Simulation summary

Compound & Space group & Theory & Formation energy [eV/atom] \\
\hline
LiNbRhAl & F-43m & DFT (r2SCAN) & -0.61 \\